{"formula": "GaN", "case": "Ga(N), total spin moment of 2 μB in the 0 charge state and 1 μB in the -1 charge state", "xc": "hybrid DFT (HSE06)", "remark": "such barriers missed their lab check, and real ones can be far lower", "activation barrier for capture of an electron at charge 0, Marcus model [eV]": 0.00, "Marcus barrier for valence-band hole capture by the -1 charge state [eV]": 2.09}
{"formula": "reaction Mo((CH3)3CNH)((CH3)3CN)(NH2)* → Mo((CH3)3CNH2)((CH3)3CN)(NH)* on Mo/N-terminated β-Mo2N(001)", "xc": "optB88-vdW//rev-vdW-DF2", "remark": "this method puts whole depositions too far uphill; the program warned about an electronic state", "surface reaction energy ΔE, each adsorbate in its own cell [eV]": 0.74}